Calculated properties

Q: What does r²SCAN+rVV10 give for the reaction Si-O + H2 → Si-H + H-O of one molecule with one Si-O bond in a-SiOₓ (x = 1.5, Si44O66 model) (at one 1.66 Å bond picked for a low transition state, with the attacked Si bonded to 3 O and 1 Si, and the leaving O to 2 Si at an angle of 121° to the bond, before the molecule comes) (remark: the glass is a bond-switching model)?
A: The Bader charge on the attacked Si atom is 2.34 e and the partial charge (Bader) on the leaving O is -1.63 e.

Task: estimate the r²SCAN+rVV10 result for the ligand transfer F* + Si(CH3)4 → CH3* + SiF(CH3)3, which hands CH3 to a top Y atom (originally bonded to 3 O and 3 F) on fluorinated bixbyite Y2O3(111) with 3.1 F/nm² (simulation cell with a 1.94 nm² cross-section parallel to the surface) (remark: not checked against measurements; the reagent may bind far more strongly at the surface's O).
Answer: E_ads before reaction (negative = bound) -0.49 eV

Task: estimate the result of a mean-field microkinetic model on rev-vdW-DF2 (worse than guessing on published processes) for thermal ALD of Cu on Cu(111) from [Cu(iPr-amd)]2, then H2 (doses: 10 Pa for 2 s then 100 Pa for 10 s, with 5 s purges, iPr-amd: N,N'-diisopropylacetamidinate) (remark: this model missed its lab check; the precursor already loosens a ligand as it lands; the model has no sink for the precursor's carbon, so any that stays limits growth; unlimited, CVD-like growth from an endless supply of gas).
Answer: net areal density of Cu atoms added per cycle at 100 °C 40 atoms/nm², net areal density of Cu atoms added per cycle at 200 °C 250 atoms/nm² and net areal density of Cu atoms added per cycle at 300 °C 4300 atoms/nm²

Q: What does rev-vdW-DF2//r²SCAN+rVV10 give for the reaction GeH3SiH3(g) → GeH2SiH3* + H* (dissociative adsorption) at neighbouring atoms of two dimers in one row (bare Si and bare Si) on bare Si(001) slab with 2×1 surface periodicity (calculated in a cell of 2.36 square nanometers) (remark: not checked against measurements)?
A: The adsorption energy E_ads of the reactant (negative = exothermic) is -0.71 eV, the relative energy of the product (non-interacting reactants taken as zero) is -2.15 eV and the reaction energy from infinitely separated reactants to the product, best site found is -2.19 eV.

Task: estimate the rev-vdW-DF2 result for a 5-layer MoS2 slab stacked AbA BcB CbC BcB AbA from bottom to top (site order: bottom to top, uppercase = anion) (remark: not checked against measurements; this method probably binds layers somewhat too strongly).
Answer: per-interface interlayer cohesive energy 22.72 meV Å⁻²

Task: estimate the transition-state theory with Eckart tunneling on PBE0-D3(BJ)//ωB97X-D3(BJ) result for the gas-phase formation of Hf(SiCl3)I3 and SiCl3I from HfI4 and Si2Cl6 by silylation (remark: not checked against measurements).
Answer: decadic logarithm of the reaction rate constant in cm³ per molecule per second at 100 °C in the high-pressure limit -40.4, decadic logarithm of the reaction rate constant in cm³ per molecule per second at 200 °C in the high-pressure limit -35.2, decadic logarithm of the reaction rate constant in cm³ per molecule per second at 300 °C in the high-pressure limit -31.8 and decadic logarithm of the reaction rate constant in cm³ per molecule per second at 400 °C in the high-pressure limit -29.3

Q: What does harmonic transition-state theory on rev-vdW-DF2 give for acetylacetone dissociation (Hacac* → acac* + H*) on Ir(100) (Hacac: acetylacetone (enol), acac: acetylacetonate) (remark: this method missed its lab check on barriers)?
A: The log10(kf/s⁻¹) at 200 °C is 5.8, the log10(kf/s⁻¹) at 300 °C is 7.2, the log10(kf/s⁻¹) at 400 °C is 8.2, the log10 kb (s⁻¹ per site, unit coverages) at 300 °C is 4.7 and the log10 of the reaction probability per gas-surface collision at 300 °C is 0.0.

Q: What does DD-PBE0 give for O-vacancy diffusion along the (111) twin boundary in m-HfO2 (charge state +2) (remark: the same calculation in r2SCAN missed its lab check; no finite-size charge correction; the two grains differ in potential)?
A: The migration energy barrier in the [1-10] direction is 1.87 eV, the migration barrier in the plane, perpendicular to [1-10] is 1.87 eV and the lowest activation energy for migration along the boundary minus that in the bulk is 1.03 eV.

Task: estimate the RPBE//rev-vdW-DF2 result for the elementary step Al(C2H5)3* → Al(C2H5)2* + C2H5* over the Al termination of Al3Ti(110) in the presence of preadsorbed bromine (7.1 atoms/nm²) (1.4 nm² of surface per periodic cell) (remark: the surface itself rearranges; the layer has a lower arrangement that the search missed; the search may have missed a lower arrangement of the layer; may include a further rebuilding of the surface; only an estimate, as no saddle converged; the reactant is unbound in this method, so this means little).
Answer: activation energy from the adsorbed reactant 2.21 eV

Task: estimate the PBEsol result for Mn diffusion along the (11-21)[1-100] symmetric tilt grain boundary in hcp Ru (remark: the same calculation in r2SCAN missed its lab check).
Answer: energy of Mn in the substitutional position above its ground-state configuration there 0.00 eV and energy of the Mn–vacancy pair on the Ru lattice sites above the Mn ground-state configuration there 2.03 eV

Task: estimate the r2SCAN result for an extra C atom in amorphous TiN (in one cell, at the most stable site, with nearby atoms Ti 2.00, Ti 2.11, Ti 2.12, Ti 2.16, Ti 2.51 Å away) (remark: a most stable site has a host atom moved to another place, and a lower one may have been missed; a learned potential made the glass).
Answer: Bader charge on C -1.82 e, approximate V̄_C per atom 4.1 Å^3 and displacement of the most displaced host atom (N) 4.19 Å

Task: estimate the r2SCAN result for a Zn atom (bonded to 4 O; 2.81 Å from the defect) at an O vacancy with one H 4.2 Å away (charge +1; as H on metal; the missing O was bonded to 3 In and 1 Zn; the metals nearest to the vacant site are In at 2.0 Å, In at 2.3 Å, In at 2.5 Å, Zn at 2.6 Å and Zn at 2.6 Å) in amorphous In-Zn mixed oxide with a molar In-to-Zn ratio of 1:1 (remark: such values missed their lab check; a learned potential made the glass).
Answer: ⁶⁷Zn quadrupole coupling constant (C_Q) -20.6 MHz and EFG tensor asymmetry 0.59

Task: estimate the RPBE on r²SCAN geometries result for Al diffusing by the vacancy mechanism in niobium diboride (NbB2) (P6/mmm) (substitutional on the Nb site, paired with V_Nb) (remark: not checked against measurements).
Answer: vacancy–solute binding energy, positive for attraction 0.04 eV

Q: What does r2SCAN give for an O atom (bonded to 1 In and 2 Ga; 3.58 Å from the defect) at interstitial H (charge -1; as H on metal; nearest metals Ga at 1.6 Å, Ga at 2.3 Å, Ga at 2.5 Å, Ga at 2.7 Å and Ga at 3.0 Å) in amorphous In-Ga-Zn oxide (In:Ga:Zn = 2:3:1) (remark: not checked against measurements; a learned potential made the glass; usually not the lowest form at this charge; without the cell's charged background, about 0.2 eV higher per unit of positive charge; with the core hole its sign may differ)?
A: The O 1s BE shift (initial state only) vs. mean O BE of the defect-free film is -0.09 eV and the change in the atom's initial-state O 1s binding energy on introducing the defect is -0.04 eV.

Q: What does rev-vdW-DF2 give for the band of the antisymmetric C-H stretch of CH3 bonded to Si (6 modes per cell) at the reacting site before the step O-SiMe3* + ZnEt2 → O-ZnEt* + SiMe3Et (earlier: SiMe3(NMe2) binds at O-H and loses NMe2 as HNMe2) on OH-terminated α-Al2O3(0001) with 15.3 bridging OH nm⁻² (cell covering 1.4 square nanometres) (remark: such values missed their lab check in r2SCAN+rVV10)?
A: The intensity-weighted mean harmonic frequency is 2997 cm-1.

Q: What does DD-PBE0 on HSE06 geometries give for a Ca–Zr defect pair (CaAl–ZrAl) in w-aluminium nitride (charge -1, spin 1/2, about Cs symmetry, nucleus: Al with 4 N at 1.84 to 1.90 Å, 3.21 Å from the atom with the most spin, mean of 2 alike) (remark: the isotropic part lacks core polarization)?
A: The isotropic ²⁷Al HFCC is 35.7 MHz and the ²⁷Al anisotropic hyperfine constant b (A∥ = a + 2b) is 1.97 MHz.

Q: What does HSE06 ΔSCF on r²SCAN geometries give for a Ca–Ti defect pair (CaZr–TiZr) in m-zirconium oxide (charge -2, atom: Ti with 7 O at 1.79 to 2.66 Å, part of the defect) (remark: such values missed their lab check, which had only other elements)?
A: The Ti 2p core-level binding energy shift relative to substitutional Ti on the Zr site in charge state 0 is -0.57 eV.

Q: What does harmonic transition-state theory on r²SCAN+rVV10//rev-vdW-DF2 give for the reaction HCl* + O* → OH* + Cl* on Al-terminated NiAl(100) (remark: the same calculation in rev-vdW-DF2 missed its lab check on barriers; no saddle, as the path falls straight to the products; a reactant or product has no intact minimum)?
A: The log10 kb (s⁻¹ per site, unit coverages) at 300 °C is -3.3.

Task: estimate the LAK on r²SCAN geometries result for a Zn atom (neighbours O at 1.93, 1.96 and 2.01 Å; H at 1.75 Å; nearest metal Zn at 2.85 Å; 1.75 Å from the defect) at an O vacancy holding one H (charge +1; as H on metal; the missing O was bonded to 2 In and 2 Zn; nearest metals Zn at 2.0 Å, Zn at 2.0 Å, In at 2.2 Å, In at 2.9 Å and Zn at 3.2 Å) in amorphous In-Zn mixed oxide with a molar In-to-Zn ratio of 1:5 (remark: such values missed their lab check; a learned potential made the glass).
Answer: ⁶⁷Zn quadrupole coupling constant (C_Q) 7.5 MHz and EFG tensor asymmetry 0.61

Task: estimate the PBEsol on HSE06 geometries result for an Ag-on-Ga substitution (AgGa) in wurtzite gallium(III) nitride (P6_3mc) (charge -1, spin 1/2, about C3v symmetry, nucleus: N with 3 Ga at 1.88 to 1.90 Å and 1 Ag at 2.20 Å, 3.53 Å from the atom with the most spin, mean of 3 alike).
Answer: isotropic part of the nitrogen-14 hyperfine tensor 2.42 MHz, dipolar hyperfine coupling T of ¹⁴N (A∥ = A_iso + 2T) 3.36 MHz, ¹⁴N NQCC -0.97 MHz and Voronoi spin population of the atom 0.069 electrons

Task: estimate the PBEsol result for the band of the symmetric C-H stretch of CH3 bonded to C (mixed with the antisymmetric C-H stretch of CH2 bonded to C and N; the higher in wavenumber of 2 such; one mode per cell) at the reacting site before the step (O)2Hf(NEtMe)2* + H2O → (O)2Hf(NEtMe)(OH)* + HNEtMe (earlier: Hf(NEtMe)4 binds at O-H and loses NEtMe as HNEtMe, then the grafted group loses NEtMe as HNEtMe to another O-H) on a-SiO2 (4.1 OH/nm²) (cell covering 1.5 square nanometres) (remark: not checked against measurements; one small patch, and a learned potential made the glass).
Answer: IR intensity per cell from the dynamic dipole normal to the surface 10 km/mol

Q: What does PBEsol on r²SCAN geometries give for the Ga primary knock-on atom (PKA) in gallium(III) antimonide (GaSb) (F-43m) (struck atom bonded to 4 Sb, 24.8 eV transferred, single event, 144 atoms per cell, 0 K, initial momentum along [-1 0.15 0.55], 46° off the direction to a bonded atom, Sb lying 4.9 Å downrange at a lateral offset of 1.2 Å) (remark: not checked against measurements)?
A: The trajectory's peak potential energy above that of the defect-free crystal is 16.25 eV.

Q: What does DD-r²SCAN give for a Re substitutional (ReGe) in diamond-cubic germanium (Fd-3m) (charge-state-specific ground-state geometry)?
A: The defect relaxation volume for q = 0 is 0.5 Å^3, the (dE_f/dε_∥)_min over orientations, (001) biaxial strain, tension positive, q = 0 is -9 meV/%, the max. slope of formation energy vs. (001) biaxial tensile strain across orientational variants of the defect, charge 0 is 8 meV/%, the strain derivative of the defect formation energy for uniaxial stress along [110] (tensile strain positive), charge state 0, minimum over defect orientations is -4 meV/% and the strain derivative of the defect formation energy for uniaxial stress along [110] (tensile strain positive), charge state 0, maximum over defect orientations is 4 meV/%.

Q: What does r²SCAN on r²SCAN+rVV10 geometries give for F dopant on the N sublattice at the (21-30)-plane 180° domain wall in wurtzite GaN (IDB* structure, kink-kink separation 2.5 cells, kink-mediated wall motion using the existing kinks, defect charge state q = +2, areal density 1/(87 Å²) on the wall) (remark: not checked against measurements; uncorrected for its images' field, which can attract the wall)?
A: The domain-wall binding energy of the defect (positive = bound) is 0.348 eV and the magnitude of the defect energy difference between the two domains is 0.000 eV.